Computed values

| Compound | Symmetry | Method | ΔE_mix vs. Pm In₅AlP₄Sb₂ and Pm In₅AlAs₄Sb₂ [meV/atom] |
|---|---|---|---|
| In₅AlAsP₃Sb₂ | Pm | r2SCAN | -0.610 |